We ran r2SCAN on RuCo<sub>2</sub>Al [Fm-3m] and found that its net magnetic moment is 1.2 μB/atom.
When Sr<sub>2</sub>CaMoO<sub>6</sub> [Fm-3m] (P = 4 GPa) is calculated with PBEsol, the mean electron effective mass is 0.79 m_e.
When GaAlAsSb [R3m] is calculated with PBEsol, the lattice constant a is 4.172 Å, the lattice constant c is 20.49 Å, the density is 4.732 g/cm³ and the mean distance to the nearest neighbour is 2.508 Å.
When LiInV<sub>2</sub>O<sub>7</sub> [C2] is calculated with PBE+U, the net magnetic moment is 0.0 μB/atom.
We ran PBE+rVV10L on LiAg<sub>7</sub> [Fm-3m] (strained +1.5% in shear between [001] and [110]) (remark: doubtful: the k-mesh, or the interpolation on it, may be too coarse) and found that its density of states within about 0.2 eV of the Fermi level is 0.294 states/eV per atom.
When a sheet of PtSSe (on the lattice of SnSSe) is calculated with LDA (remark: doubtful), the ionization energy is 6.4 eV.
When In<sub>2</sub>Ga<sub>2</sub>Sb<sub>3</sub>P [R3m] is calculated with PBE+D3, the density of states at the Fermi level is 0.112 states/eV per atom.
We ran PBE on a sheet of CrFeBr6 and found that its electron affinity is 6.0 eV.